DFT results

Compound & Space group & Case & Functional & Surface energy γ [J m⁻²] \\
\hline
(110) Sc$_{2}$InN$_{3}$ surface & I4/mmm & 4.5 Å slab & DFT (PBEsol) & 1.12 \\